r²SCAN gives Cu on the W site in WC (P-6m2) a Bader charge on Cu of 0.49 e, a Cu magnetic moment of 0.0 μ_B, a V_rel of -0.8 Å^3, a shortest copper-carbon distance of 2.28 Å and a shortest copper-tungsten distance of 2.79 Å.

r²SCAN predicts that cleavage through a sheet of Cu on Ru sites in the (0001) plane of Ru (P63/mmc) (3.95 Cu per nm² or 1 per 4 primitive cells of the plane, neutral cell, cut between atomic planes 2.13 Å apart, with Cu in the crystal before cleaving) has a Bader charge on Cu of 0.08 e, a shortest copper-ruthenium distance of 2.646 Å and a dilation normal to the plane of the sheet of -0.07 Å.

r²SCAN gives an extra Cu atom in amorphous MgSiO3 (charge +1, mean over cells' lowest sites) (remark: a learned potential made the glass) a Bader charge of Cu of 0.67 e and a total spin moment M_tot of 0 μ_B.

r²SCAN predicts that an extra Cu atom in organosilicate glass (SiCOH) with CH2 as a quarter of its bridges (charge state +1, averaged over cells) (remark: the glass is a bond-switching model) has a Bader charge of Cu at the start of migration of 0.72 e, a net spin moment at the initial site of the migration path of 0 μ_B, a nearest-neighbour distance of Cu in the initial state of migration of 1.90 Å and an E_strain(IS) of the amorphous host, migration of 0.55 eV.